Simulation summary

Compound, Symmetry, Case, Theory, Remark, Result
homogeneous gas-phase silylation step SiF₄ + Si₂H₆ → SiH₃SiF₃ + SiH₃F, -, -, transition-state theory with Eckart tunneling on r2SCAN-D4//ωB97X-D3(BJ), not checked against measurements, decadic logarithm of the reaction rate constant in cm³ per molecule per second at 100 °C in the high-pressure limit -45.5; decadic logarithm of the reaction rate constant in cm³ per molecule per second at 200 °C in the high-pressure limit -38.8; decadic logarithm of the reaction rate constant in cm³ per molecule per second at 300 °C in the high-pressure limit -34.4; decadic logarithm of the reaction rate constant in cm³ per molecule per second at 400 °C in the high-pressure limit -31.2
an antiparallel bilayer of ZrSe2 sliding from AbC AcB to AbC BaC stacking, -, "at -4% biaxial strain, sites lettered from the bottom, anions in capitals", DFT-LDA, "not checked against measurements; rough, as the gap is nearly or fully closed", "electrostatic potential step change (top − bottom, in vacuum) -73.4 mV; half the magnitude of the change in 2D out-of-plane polarization on switching 0.325 pC/m; sliding activation barrier Ea 11.39 meV per unit cell; E_barrier/A for interlayer sliding 1.037 meV Å⁻²; maximum interlayer shear stress 253 MPa"
reaction Ru(EtCp)(dmpd)* → Ru(EtCp)* + dmpd* on Ru(0001), -, "dmpd: 2,4-dimethylpentadienyl", harmonic transition-state theory on rev-vdW-DF2, "this method missed its lab check on barriers; an adsorbed state has a lower form, perhaps behind a barrier; only an estimate, as no saddle converged", lg(k_fwd/s⁻¹) at 200 °C 5.0; lg(k_fwd/s⁻¹) at 300 °C 6.3; lg(k_fwd/s⁻¹) at 400 °C 7.2
OsSi, No. 221, substitutional Os on the Si sublattice paired with a single Si vacancy, DFT (PBEsol), not checked against measurements; uses lower magnetic states in which it wasn't relaxed, complex binding energy for Si vacancy and Os on Si's site (> 0 is attractive) 0.30 eV
the reaction HCOOH* + Cl* → HCOO* + HCl* on Rh(111) precovered with 6.0 Cl per nm², -, 1.01 nm² cell, harmonic transition-state theory on RPBE//rev-vdW-DF2, -, "log10 of the forward rate coefficient in s⁻¹ per surface site at 200 °C, for unit coverages of the reactants 2.6; log10 of the forward rate coefficient in s⁻¹ per surface site at 300 °C, for unit coverages of the reactants 4.3; log10 of the forward rate coefficient in s⁻¹ per surface site at 400 °C, for unit coverages of the reactants 5.6; log10 of the site-normalized backward rate constant in s⁻¹ at unit coverages, 300 °C 8.3"
gas-phase reaction Lu(OH)3 → Lu(OH)2 + OH, -, -, CCSD(T)//PBE0-D3(BJ), not checked against measurements, bond dissociation enthalpy at 298 K 499.2 kJ/mol
the reaction cyclo[CH(SiCl)CHCHCHCH]* → (Cp)* + SiCl* on Ni-terminated δ-Ni2Si(100) (axes b < a < c), -, -, r2SCAN+rVV10//rev-vdW-DF2, not checked against measurements, "energy change of the surface reaction, each species adsorbed on its own 0.38 eV"
SrPtSb, No. 187, DFT-r2SCAN optimised crystal structure, r2SCAN + Boltzmann transport with a constant mean free path, "this method missed its lab check; without dispersion, so weakly bound layers or chains may lie too far apart; so anisotropic that a polycrystal's value can lie far from the mean", Hall carrier density at 295 K from the absolute value of the average Hall coefficient 1.64 ×10²² cm⁻³; Hall mobility μH at 295 K per nanometer of mean free path 2.33 cm²/Vs
supported Mo_5 cluster on a single layer of MoTe₂, -, "most favorable adsorption geometry found, cluster unreacted with the surface", r2SCAN+rVV10, this method missed its lab check, "E_f/atom, referenced to the bulk metal 2.96 eV; per-atom atomisation energy of the adsorbed cluster into gas-phase atoms, leaving the clean slab 3.03 eV"
shorted FeCAP made of (001)-oriented Pca21 Hf₀.₅Zr₀.₅O₂ and W(110) electrodes, -, "8 cation planes thick, ordered alloy, bcc W strained to fit the film, abrupt single-domain model, polarization counted from cubic fluorite, with Y in place of all the outermost cations and 1/2 O removed for each outermost cation at its top interface, polarized away from the top interface, at the interface that the polarization points toward", r2SCAN+rVV10, not checked against measurements, number of contacts per unit area between film O and electrode W atoms 8.8 per nm²; shortest contact distance between film O and electrode W atoms 2.01 Å; mean contact distance d(O_film–W_electrode) 2.08 Å; number of contacts per unit area between film Zr and electrode W atoms 15.1 per nm²; shortest contact distance between film Zr and electrode W atoms 2.85 Å; mean contact distance d(Zr_film–W_electrode) 3.28 Å
single W atom adsorbed on a free-standing 2H-WS₂ monolayer at +2% biaxial strain, -, -, HSE06 hybrid DFT, a charge is only barely stable, "thermodynamically stable charge state with the Fermi level at mid-gap 0.00 e; stable charge state, max. 1 e; lowest thermodynamically stable charge state -1 e"
AsH₃ on Ge(100)-(2×1) with each dimer atom capped by a single H, -, 0.78 intact molecules per nm², r2SCAN+rVV10, -, "substrate deformation energy E_def,sub 0.00 eV; adsorbate preparation energy 0.00 eV; adsorbate-surface interaction energy relative to the deformed fragments -0.21 eV; dispersion component of the adsorption energy from the nonlocal correlation functional -0.15 eV; ΔE_ZPE on adsorption 0.03 eV; highest harmonic vibrational frequency of the adsorbate 2188 cm^-1"
gas-phase proton-transfer reaction HfCl₄ + N₂H₄ → Hf(NH₂NH)Cl₃ + HCl, -, -, CCSD(T)//ωB97X-D3(BJ), the same calculation in ωB97M-V missed its lab check on transition metals' reaction enthalpies, enthalpy change of the reaction at 298 K 14.2 kJ/mol
the aqueous equilibrium [Ti(OH)4(H2O)2] + CH4N2O ⇌ [TiO(CH4N2O)(OH)2(H2O)2] + H2O, -, "ligand, in any protonation state: urea", ωB97M-V/SMD//B3LYP-D4 with 12 explicit outer waters plus a DLPNO-CCSD(T) correction found without them, "not checked against measurements, and ωB97M-V/SMD's mean absolute error on binding constants is 1.8 log units", logarithmic equilibrium constant log K at 25 °C 8.4
amorphous HfO2 with 6.7 OH per nm², -, "reaction O-H* + APTES → O-Si(OEt)2(C3H8N)* + EtOH (APTES = (3-aminopropyl)triethoxysilane), 1.19 nm² cell, gas at 10 Pa", transition-state theory on HSE06-D3(BJ)//r2SCAN+rVV10, not checked against measurements; one patch of a glass that a learned potential made; with estimated vibrations, activation energy from the local Arrhenius slope for gaseous product desorption at 250 °C 0.62 eV; log10 of the rate coefficient for desorption of the gaseous product in s⁻¹ at 250 °C 10.3
GaP, No. 216, "30° Shockley partial dislocation, Burgers vector 1/6⟨112⟩, line along ⟨110⟩, glide plane (111), core structure: glide set, with its core atoms paired along the line, dipole array with cores 19 Å apart", HSE06 on r2SCAN geometries, not checked against measurements, "average line energy of the Ga- and P-terminated dislocation cores, sum of core, elastic strain and fault terms 0.440 eV/Å"